First-principles data

formula; system; theory; r(Rh–Si) for the bond formed in the first product [Å]; MBO of the newly formed Rh–Si bond in product 1; Hirshfeld charge of Rh in the first product [e]; H–O internuclear separation for the new bond in the second-listed product [Å]; BO_Mayer(H–O) of the new bond in product 2
gas-phase silylation Rh(C2H4)2(acac) + SiH4 → Rh(C2H4)2(SiH3) + Hacac; Hacac: acetylacetone (enol), acac: acetylacetonate; ωB97X-D3(BJ); 2.22; 1.11; 0.26; 1.01; 0.86